DFT results

Task: estimate the HSE06 ΔSCF on r²SCAN geometries result for an O atom (of a hydroxyl; neighbours Zn at 2.00 Å (which has 4 O), Zn at 2.00 Å (4 O), Zn at 2.20 Å (3 O); H at 0.994 Å; 0.99 Å from the defect) at interstitial H (charge -1; as a hydroxyl; nearest metals Zn at 2.3 Å, Zn at 2.3 Å, Zn at 2.4 Å, Zn at 2.6 Å and Zn at 2.9 Å) in amorphous Ga-Zn oxide (Ga:Zn = 1:5) (remark: a learned potential made the glass; it may ionize in a larger cell; metals trap two of the electrons, and in HSE06 such forms are almost never as stable as charge +1; includes a lasting rearrangement of the glass; without the cell's charged background, about 0.2 eV higher per unit of positive charge).
Answer: core-electron binding energy shift ΔCEBE of O 1s from the O mean in the defect-free film 1.01 eV

Q: What does r²SCAN ΔSCF on r²SCAN+rVV10 geometries give for an O atom (bonded to C, and to 3 Co of the surface) of intact adsorbed butanal on clean Co(0001) (coverage 1.19 per nm²) (remark: not checked against measurements)?
A: The core-level O 1s binding-energy shift (relative to O bonded to C in gaseous butanal, after adding the adsorbate-free surface's work function) is -1.86 eV, the initial-state part of the O 1s shift (relative to O bonded to C in gaseous butanal, after adding the adsorbate-free surface's work function) is 2.35 eV and the final-state (screening) part of the O 1s shift (relative to O bonded to C in gaseous butanal, after adding the adsorbate-free surface's work function) is -4.21 eV.

Task: estimate the HSE06 ΔSCF on r²SCAN+rVV10 geometries result for an O atom (in CH3O3Zn; bonded to C, O and Zn) of the adsorbed product of the step O-ZnMe* + O3 → O-Zn(OOOMe)* (earlier: ZnMe2 binds at O-H and loses Me as CH4) on hydroxylated α-cristobalite SiO2(101) (single silanols, 4.9 OH/nm²) (coverage 0.61 per nm²) (remark: not checked against measurements; the product may have lower forms; less sure, as electrons probably drifted into a level that the hole pulls down).
Answer: O 1s binding energy minus that of O bonded to O in gaseous O3 -1.86 eV

Task: estimate the LAK ΔSCF on r²SCAN geometries result for an O atom (of a hydroxyl; neighbours Zn at 2.03 Å (which has 4 O), Zn at 2.11 Å (3 O), Zn at 2.16 Å (4 O); H at 0.969 Å; 0.97 Å from the defect) at interstitial H (charge -1; as a hydroxyl; nearest metals Zn at 2.4 Å, Zn at 2.4 Å, Zn at 2.7 Å, Zn at 2.8 Å and Zn at 2.9 Å) in amorphous indium-zinc oxide (1:3 In:Zn) (remark: a learned potential made the glass; it may ionize in a larger cell; metals trap two of the electrons, and in HSE06 such forms are almost never as stable as charge +1; includes a lasting rearrangement of the glass; without the cell's charged background, about 0.2 eV higher per unit of positive charge).
Answer: core-electron binding energy shift ΔCEBE of O 1s from the O mean in the defect-free film 1.61 eV

Task: estimate the PBEsol ΔSCF on HSE06 geometries result for an O atom (bonded to 3 Al at 1.78 to 1.84 Å; 4.6 Å from the defect's centre; 3.6 Å into the amorphous Al2O3 from the other interface) at an O vacancy (charge +2; 5.4 Å into the amorphous Al2O3 from the interface) in a stack of amorphous Al2O3 on β-Ga2O3(-201) (remark: atoms' shifts narrowly missed their lab check; one small model of the interface; the glass has partly ordered; includes a wider rearrangement of the stack; atoms move off their sites).
Answer: change in the same atom's O 1s binding energy on introducing the defect 1.30 eV, initial-state term of ΔEB(O 1s) relative to the same atom in the defect-free model 1.24 eV and final-state term of ΔEB(O 1s) relative to the same atom in the defect-free model 0.06 eV

Q: What does r²SCAN ΔSCF on HSE06 geometries give for an O atom (bonded to 2 Si at 1.61 to 1.62 Å with an angle of 152°; 3.0 Å from the defect's centre; 2.4 Å into the amorphous SiO2 from the Si0.75Ge0.25/SiO2 interface at the channel's upper face) at a Si dangling bond (backed by one Ge, one O and one Si) with added S (charge -1; 0.2 Å into the Si0.75Ge0.25 from the Si0.75Ge0.25/SiO2 interface at the channel's upper face) in a stack of HfO2/SiO2 on strained Si0.75Ge0.25(001) lattice-matched in plane to Si (remark: atoms' shifts narrowly missed their lab check; one small model of the interface; the alloy is an ordered stand-in)?
A: The change in the same atom's O 1s binding energy on introducing the defect is -0.44 eV.

Task: estimate the LAK ΔSCF on r²SCAN geometries result for an O atom (of a hydroxyl; neighbours Ga at 1.91 Å (which has 5 O), In at 2.22 Å (5 O), Ga at 2.30 Å (5 O); H at 1.022 Å; 1.02 Å from the defect) at interstitial H (charge +1; as a hydroxyl; nearest metals Ga at 2.3 Å, In at 2.5 Å, In at 2.5 Å, Ga at 2.6 Å and Ga at 2.8 Å) in amorphous indium gallium zinc oxide with an atomic ratio of In:Ga:Zn = 1:4:1 (remark: a learned potential made the glass; without the cell's charged background, about 0.2 eV higher per unit of positive charge).
Answer: core-electron binding energy shift ΔCEBE of O 1s from the O mean in the defect-free film 1.39 eV

Q: What does r²SCAN ΔSCF give for an O atom (neighbours Zn at 1.98 Å (which has 4 O), Zn at 1.98 Å (4 O), In at 2.18 Å (6 O), In at 2.18 Å (6 O)) in amorphous indium-zinc oxide (1:5 In:Zn) (defect-free, quenched sample 3) (remark: not checked against measurements; a learned potential made the glass)?
A: The core-electron binding energy shift ΔCEBE of O 1s from the O mean in the defect-free film is 0.01 eV.